{"compound": "Si4GeC3", "space_group": "P-43m", "method": "PW91", "atomic volume [Å³ per atom]": 13.1}